First-principles data

Q: What does PBEsol at r²SCAN's lattice give for Sn on Si's site next to interstitial C in diamond cubic Si (Fd-3m) (charge +1, Cs symmetry, local vibrational mode: the 2nd highest of 2)?
A: The harmonic wavenumber (64-site cell, one k-point) is 780 cm-1.

Task: estimate the HSE06 at r²SCAN's lattice result for C on O's site next to interstitial H in HfO2 (Pca21) (charge -3, at a 4-fold site of O, C1 symmetry, local vibrational mode: the highest of 4).
Answer: harmonic wavenumber 1514 cm-1

Q: What does GGA-PBEsol give for the band of the bend of CH bonded to two C and Hf (the 4th highest in wavenumber of 5 such; 6 modes per cell) at the reacting site after the step O-H* + Hf(MeCp)2Me(OMe) → O-Hf(MeCp)2(OMe)* + CH4 on Q³ α-cristobalite SiO2(101) surface (4.9 SiOH nm⁻²) (1.6 nm² per periodic cell) (remark: such values missed their lab check in r2SCAN+rVV10; the product may have lower forms)?
A: The harmonic wavenumber (intensity-weighted mean) is 828 cm-1.

Task: estimate the GGA-PBEsol result for the band of the rock of NH2 bonded to Si (the highest in wavenumber of 3 such; one mode per cell) at the reacting site after the step N-H* + Hf(NMe2)4 → N-Hf(NMe2)3* + HNMe2 on (0001) face of beta-Si3N4 carrying 6.0 NH2 sites and 6.0 NH sites per nm² (1.5 nm² per periodic cell) (remark: such values missed their lab check in r2SCAN+rVV10; the product may have lower forms).
Answer: harmonic wavenumber 907 cm-1